First-principles data

Compound & Symmetry & Functional & Remark & Result \\
\hline
tetragonal RuRhNi₂Cu₈ & I4/mmm & PBEsol & - & ρ 9.917 g/cm³; avg. NN distance r_NN 2.495 Å; length of lattice vector a 3.604 Å; c lattice constant 21.39 Å; mean interatomic distance between rhodium and its 12 nearest neighbouring atoms 2.600 Å; mean interatomic distance between ruthenium and its 12 nearest neighbouring atoms 2.600 Å \\
RbMn2Cr3S8 & Cm & PBEsol & - & ρ 4.180 g/cm³; avg. NN distance r_NN 2.389 Å; length of lattice vector a 17.45 Å; b lattice parameter 3.387 Å; c lattice constant 8.445 Å; lattice angle β of the conventional cell 104.6 degrees \\
tetragonal Nb₂TaVGe₄Sb₄ & I4mm & r2SCAN & - & ρ 8.847 g/cm³; avg. NN distance r_NN 2.729 Å; length of lattice vector a 5.250 Å; c lattice constant 16.28 Å; mean interatomic distance between vanadium and its 9 nearest neighbouring atoms 2.791 Å; mean interatomic distance between tantalum and its 9 nearest neighbouring atoms 2.807 Å \\
tetragonal IrAlO₄ & I4₁md & r2SCAN & - & ρ 8.058 g/cm³; avg. NN distance r_NN 1.885 Å; length of lattice vector a 6.255 Å; c lattice constant 5.965 Å; mean interatomic distance between aluminum and its 6 nearest neighbouring atoms 1.897 Å \\
tetragonal Pd₅PtAl₂ & I4/mmm & r2SCAN & - & ρ 11.13 g/cm³; avg. NN distance r_NN 2.733 Å; length of lattice vector a 5.466 Å; c lattice constant 7.801 Å; mean interatomic distance between platinum and its 12 nearest neighbouring atoms 2.741 Å; mean interatomic distance between palladium and its 12 nearest neighbouring atoms 2.741 Å \\
Hf2FeCo4Ni2 & C2 & r2SCAN & - & ρ 11.04 g/cm³; avg. NN distance r_NN 2.428 Å; length of lattice vector a 4.675 Å; b lattice parameter 8.146 Å; c lattice constant 6.305 Å; lattice angle β of the conventional cell 106.4 degrees \\
orthorhombic ordered Ta₀.₅Nb₀.₅Ni₂Cu & Pmm2 & r2SCAN & - & ρ 10.66 g/cm³; avg. NN distance r_NN 2.498 Å; mean interatomic distance between niobium and its 12 nearest neighbouring atoms 2.607 Å; mean interatomic distance between tantalum and its 12 nearest neighbouring atoms 2.605 Å \\
rhombohedral CsInF₃ & R3̄ & r2SCAN & - & ρ 4.893 g/cm³; avg. NN distance r_NN 2.361 Å; length of lattice vector a 6.656 Å; c lattice constant 16.17 Å; mean interatomic distance between cesium and its 6 nearest neighbouring atoms 3.241 Å \\
orthorhombic V₄MoSn & Amm2 & r2SCAN & - & ρ 7.811 g/cm³; avg. NN distance r_NN 2.597 Å; length of lattice vector a 3.209 Å; b lattice parameter 4.353 Å; c lattice constant 12.73 Å; mean interatomic distance between molybdenum and its 8 nearest neighbouring atoms 2.666 Å \\
Ta3VS10 & Pm & HSE06+D3 & - & ρ 3.863 g/cm³; avg. NN distance r_NN 2.206 Å; length of lattice vector a 6.164 Å; b lattice parameter 4.479 Å; c lattice constant 14.24 Å; lattice angle β of the conventional cell 90.26 degrees \\
monoclinic ordered NbPdSi₀.₇₅Ge₀.₂₅ & Pm & r2SCAN & - & ρ 8.647 g/cm³; avg. NN distance r_NN 2.509 Å; length of lattice vector a 6.492 Å; b lattice parameter 3.761 Å; c lattice constant 7.504 Å; lattice angle β of the conventional cell 90.02 degrees \\
monoclinic SrMgZnCuSi₂ & C2/m & PBEsol & - & ρ 4.430 g/cm³; avg. NN distance r_NN 2.576 Å; length of lattice vector a 16.47 Å; b lattice parameter 4.163 Å; c lattice constant 7.213 Å; lattice angle β of the conventional cell 115.8 degrees \\
In3Al2GaN5As & Cm & r2SCAN & - & ρ 5.756 g/cm³; avg. NN distance r_NN 2.039 Å; length of lattice vector a 13.06 Å; b lattice parameter 3.404 Å; c lattice constant 8.321 Å; lattice angle β of the conventional cell 107.0 degrees \\
Sc4Ta2B3C & P1 & r2SCAN & - & ρ 6.130 g/cm³; avg. NN distance r_NN 2.238 Å; length of lattice vector a 5.740 Å; b lattice parameter 5.772 Å; c lattice constant 5.779 Å; mean interatomic distance between carbon and its 6 nearest neighbouring atoms 2.286 Å \\
monoclinic ordered Ga₀.₂Al₀.₈P₀.₄Sb₀.₁As₀.₅ & C2 & HSE06 & - & ρ 3.627 g/cm³; avg. NN distance r_NN 2.420 Å; length of lattice vector a 5.629 Å; b lattice parameter 28.19 Å; c lattice constant 5.628 Å; lattice angle β of the conventional cell 89.99 degrees \\
Tl2HfCl4I2 & C2/m & PBEsol & - & ρ 5.819 g/cm³; avg. NN distance r_NN 2.711 Å; length of lattice vector a 13.24 Å; b lattice parameter 7.016 Å; c lattice constant 7.176 Å; lattice angle β of the conventional cell 122.7 degrees \\
Li3PTe2Se2 & Pc & PBEsol & - & ρ 3.781 g/cm³; avg. NN distance r_NN 2.385 Å; length of lattice vector a 6.698 Å; b lattice parameter 7.245 Å; c lattice constant 10.59 Å; lattice angle β of the conventional cell 127.3 degrees \\
monoclinic Mn₃V₂PtC₂ & Cm & r2SCAN & doubtful & ρ 8.991 g/cm³; avg. NN distance r_NN 2.143 Å; length of lattice vector a 12.47 Å; b lattice parameter 2.970 Å; c lattice constant 5.359 Å; lattice angle β of the conventional cell 115.4 degrees \\
monoclinic Ta₂MoW₂CrN₆ & C2/m & r2SCAN & - & ρ 13.26 g/cm³; avg. NN distance r_NN 2.143 Å; length of lattice vector a 14.77 Å; b lattice parameter 2.858 Å; c lattice constant 5.706 Å; lattice angle β of the conventional cell 90.08 degrees \\
monoclinic Ru₅Ni₃ & C2/m & r2SCAN & - & ρ 11.30 g/cm³; avg. NN distance r_NN 2.570 Å; length of lattice vector a 9.028 Å; b lattice parameter 5.210 Å; c lattice constant 4.519 Å; lattice angle β of the conventional cell 109.6 degrees \\
Ba2SrLa4O9 & R3 & HSE06 & - & ρ 5.747 g/cm³; avg. NN distance r_NN 2.380 Å; length of lattice vector a 6.289 Å; c lattice constant 26.87 Å; mean interatomic distance between barium and its 3 nearest neighbouring atoms 2.609 Å; mean interatomic distance between strontium and its 3 nearest neighbouring atoms 2.525 Å \\
monoclinic ordered Zr₀.₄Ti₀.₆O & C2/m & r2SCAN & - & ρ 5.631 g/cm³; avg. NN distance r_NN 2.103 Å; length of lattice vector a 9.558 Å; b lattice parameter 4.320 Å; c lattice constant 6.014 Å; lattice angle β of the conventional cell 105.3 degrees \\
Pd8NiPt3 & P1 & PBEsol & - & ρ 14.32 g/cm³; avg. NN distance r_NN 2.692 Å; length of lattice vector a 5.268 Å; b lattice parameter 5.431 Å; c lattice constant 7.085 Å; mean interatomic distance between nickel and its 11 nearest neighbouring atoms 2.708 Å \\
monoclinic ordered Li₂SiSe₀.₅S₂.₅ & Cm & PBEsol & - & ρ 2.257 g/cm³; avg. NN distance r_NN 2.217 Å; length of lattice vector a 6.781 Å; b lattice parameter 11.56 Å; c lattice constant 6.068 Å; lattice angle β of the conventional cell 91.12 degrees \\